DFT results

DFT (r2SCAN) run on MgSc2Se4 (P-42m) finished: heat of formation = -1.6 eV per atom
PBEsol+DMFT run on VRe2 (Fd-3m) finished: highest long-lived on-site d-electron moment in the paramagnetic (PM) phase = 0.771 μB, maximum equal-time d-shell moment = 2.063 μB, mass enhancement m*/m = 1.453